Simulation summary

Formula  Symmetry  Method  Remark  Heat of formation [eV/atom]
hexagonal MoN2Ti  P63/mmc, hexagonal  revPBE  doubtful: it includes the strain energy of another functional's geometry  -1.0
rhombohedral Cl2KNa  R-3m, rhombohedral  LAK  -  -2.2
monoclinic Cu2F7MnTl  C2/c, monoclinic  PBE+U  -  -2.2
cubic CaGeO6Ti2  Fm-3m, cubic  SevenNet-l3i5 (machine-learned potential)  -  -2.5
tetragonal Ba3O9Sn2Zr  P4/mmm, tetragonal  DFT-PBEsol  -  -2.7
Mn6IrPt  P-6m2  DFT-r2SCAN  doubtful: it includes the strain energy of another functional's geometry  0.2
ReTe2  R3m  rev-vdW-DF2  doubtful  0.2
rhombohedral As3BiCd6  R-3m, rhombohedral  MACE-MPA-0 (machine-learned potential)  -  0.1